Computed values

According to HSE06@PBE, Ga2AlInO6 (R3) has a computed largest eigenvalue gap in the neighborhood of the Fermi level of 4.344 eV and a computed HOMO-LUMO gap of 4.344 eV.
At the HSE level, Al substituting for Hf in Mg2GeHfO6 (R3) (1 in 4) shows a computed largest eigenvalue gap in the neighborhood of the Fermi level of 5.274 eV, a computed HOMO-LUMO gap of 0.319 eV, a net μ_spin per cell of 1 μB and a maximum atom-resolved spin moment of 0.172 μB.
At the GGA-PBEsol level, MgPbC2N4 (C2/m) shows a computed largest eigenvalue gap in the neighborhood of the Fermi level of 0.865 eV and a computed HOMO-LUMO gap of 0.865 eV.
At the GGA-PBE level, a neutral V_Se center (site 1 of 3) in a sheet of ordered MoSe1.75S0.25 (36-atom simulation cell) shows a computed largest eigenvalue gap in the neighborhood of the Fermi level of 1.102 eV and a computed HOMO-LUMO gap of 1.102 eV.